Calculated properties

crystal; system; theory; remark; defect formation energy with EF halfway between the VBM and CBM [eV]; favoured charge state with the Fermi energy at the middle of the band gap [e]; defect formation energy of the 0 charge state for EF at the valence band edge [eV]
4H-silicon carbide; Sn_{Si} center, at the 2b position with 4 carbon neighbors averaging 1.89 Å away, atoms exchanged with the elements in their pure form; HSE06; not checked against measurements; 2.98; 0.00; 2.98